{"compound": "low-density amorphous form of SiO2", "system": "reaction Si-O + HF → Si-F + H-O of one molecule with one Si-O bond, search over bonds of this kind, lowest result", "method": "rev-vdW-DF2 on r²SCAN+rVV10 geometries", "remark": "barely checked against measurements; the glass is a bond-switching model; probably about 0.2 eV too low, to judge by coupled cluster on molecules; the attacked bond doesn't fully break", "TS energy (relative to the isolated molecule and bare glass) [eV]": 0.35}
{"compound": "MoO2Cl2 adsorbed on Mo(111)", "method": "detailed balance with unit sticking on RPBE//rev-vdW-DF2", "remark": "the same calculation in rev-vdW-DF2 missed its lab check on binding energies; some starts fell apart, so it may be short-lived", "log₁₀ of the desorption rate coefficient in s⁻¹ at 200 °C": -26.0, "log₁₀ of the desorption rate coefficient in s⁻¹ at 300 °C": -18.3, "log₁₀ of the desorption rate coefficient in s⁻¹ at 400 °C": -12.9}
{"compound": "the gas-phase dissociative electron attachment e⁻ + AlH2(NHMe) → AlH(NHMe)⁻ + H", "method": "ωB97M-V//ωB97X-D3(BJ)", "remark": "not checked against measurements", "0 K thermochemical limit for the reaction [eV]": 2.64}
{"compound": "bare Ir(111)", "system": "surface Ir atom (bonded to 9 Ir, and to Cl of the adsorbate; level with the adsorbate-free surface's top heavy atom; one of 3 alike) beside adsorbed atomic Cl, coverage 0.98 per nm²", "method": "r²SCAN on r²SCAN+rVV10 geometries", "ground-state q_Bader(Ir) [e]": 0.04, "Ir Bader charge (core-hole state, incl. hole charge) [e]": -0.11}
{"compound": "clean Ru(0001)", "system": "reaction [C6H4N3]H* + Hf(NMe2)4 → [C6H4N3]Hf(NMe2)3* + HNMe2 (Hf(NMe2)4 = tetrakis(dimethylamido)hafnium) at a full inhibitor layer of benzotriazole (bound by benzotriazole → C6H5N3*; 1.9 per nm²), 1.57 nm² supercell", "method": "r²SCAN+rVV10", "remark": "not checked against measurements", "reaction energy before product desorption, relative to the separated reactants [eV]": -1.60, "reaction energy including product desorption, relative to the separated reactants [eV]": -1.30}
{"compound": "antipolar o-HfO2 (Pbca) with Sn substituted at 12.5% of the cation sites", "system": "zero external stress, random alloy modelled by one Hf28Sn4O64 SQS", "method": "r²SCAN+rVV10", "Bader charge of Sn (average) [e]": 2.60, "Bader charge of Hf (average) [e]": 2.73, "Bader charge of O (average) [e]": -1.36}
{"compound": "hydroxylated α-Al2O3(0001), with 15.3 bridging OH per nm²", "system": "C atom (in C2H5S; bonded to 3 H and C) of the adsorbed product of the step OH* + EtSH → SEt* + H2O, coverage 0.73 per nm²", "method": "r²SCAN+rVV10", "remark": "the product may have lower forms", "distance from C to its nearest bonded H neighbour [Å]": 1.09, "maximum C–H bond length [Å]": 1.10, "carbon–carbon bond length [Å]": 1.52, "z − z(top heavy atom of the adsorbate-free surface) [Å]": 3.2}
{"compound": "amorphous InGaZnO4 generated with a cooling rate of 270 K/ps", "system": "O atom (bonded to 1 In, 1 Ga and 2 Zn; 3.16 Å from the defect) at interstitial H (charge -1; as H on metal; nearest metals Zn at 1.6 Å, Zn at 2.0 Å, In at 2.7 Å, Ga at 2.8 Å and Zn at 3.1 Å)", "method": "LAK on r²SCAN geometries", "remark": "such values missed their lab check; a learned potential made the glass; usually not the lowest form at this charge; includes a lasting rearrangement of the glass", "¹⁷O NMR quadrupolar coupling parameter C_Q [MHz]": 2.23}
{"compound": "a-InGaZnO (In:Ga:Zn = 1:3:6)", "system": "Ga atom (bonded to 4 O; 3.05 Å from the defect) at an O vacancy holding two H (charge 0; as two H on metals; the missing O was bonded to 1 In, 1 Ga and 1 Zn; nearest metals Ga at 2.2 Å, Zn at 2.2 Å, In at 2.3 Å, Zn at 3.3 Å and Zn at 3.5 Å)", "method": "HSE06 on r²SCAN geometries", "remark": "such values missed their lab check; a learned potential made the glass", "gallium-71 quadrupolar coupling C_Q [MHz]": 11.2}
{"compound": "the reaction IrH(PF3)* → Ir(PF3)* + H* on Al/Ir-terminated IrAl(110)", "method": "r²SCAN+rVV10//rev-vdW-DF2", "remark": "the same calculation in rev-vdW-DF2 missed its lab check", "Ea from the adsorbed reactant [eV]": 0.43}
{"compound": "vapor-phase oxidative addition (OA) step IrCl(CO)3 + SiH4 → IrH(SiH3)Cl(CO)3", "method": "PBE0-D3(BJ)//ωB97X-D3(BJ)", "remark": "the same calculation in ωB97M-V missed its lab check on activation energies", "singlet TS enthalpy relative to isolated reactants (T = 298 K) [kJ mol⁻¹]": 5.9}
{"compound": "aqueous cleavage of the Si-N bond of SiCl(OH)2-NHSiH3 (a cluster model of nitride with leftover Cl) by F⁻", "system": "with 3 extra explicit water molecules and 1 M etchant, via an associative route", "method": "PBE0-D3(BJ)/SMD//B3LYP-D4", "remark": "this method missed its lab check; the change with temperature is unreliable; a lower path may exist; ωB97M-V's Si-N barriers are far below those from measured etch rates", "log10 of the Eyring rate constant per bond (s⁻¹) at 80 °C and 1 M etchant": 0.7}